DFT results

r²SCAN+rVV10 run on Cs2Li2HfTe4 (C222) finished: V/N = 37.1 A^3/atom